compound & functional & remark & result \\
\hline
amorphous Ti0.6Nb0.4O2.2 on 4H-SiC & r2SCAN with hybrid band edges & a learned potential made the glass; this method failed a lab check: barrier for electrons & ΔE$_{c}$ (Ti$_{0.6}$Nb$_{0.4}$O$_{2.2}$ relative to 4H-SiC) -0.328 eV \\
NbO(100) deposited on tetragonal ZrO$_{2}$(001) & r2SCAN+rVV10 & this method failed a lab check: work of separation & ideal work of separation (W$_{sep}$) 1.89 J/m² \\
GaN–amorphous La$_{2}$Si$_{2}$O$_{7}$ interface & r2SCAN with hybrid band edges & a learned potential made the glass & ΔE$_{v}$ (GaN relative to La$_{2}$Si$_{2}$O$_{7}$) 0.967 eV \\
FeAl$_{3}$Si$_{2}$(100)/TiS$_{2}$(0001) interface & r2SCAN+rVV10 with HSE06 band edges & this method failed a lab check: a barrier's change between two metals on one substrate & electron Schottky barrier 0.23 eV; hole Schottky barrier 0.39 eV \\
Hf(0001)/C49-structured TiSi$_{2}$(001) interface & r2SCAN+rVV10 & - & equilibrium interface separation d$_{eq}$ 2.01 Å \\
R-3m GaGeTe(0001) on Cmcm Ta3N5(001) & r2SCAN+rVV10 & - & ideal work of separation (W$_{sep}$) 0.45 J/m²; minimum interfacial distance 3.12 Å; interfacial dipole -0.51 eV \\
ScNi/AlAs(001) stack & r2SCAN & - & interface energy -0.08 J/m² \\
crystalline Pt$_{3}$W/amorphous Al$_{2}$O$_{3}$ interface, with 2 O/nm² at the interface & r2SCAN with HSE06 band edges & a learned potential made the glass; doubtful & hole Schottky barrier 2.777 eV \\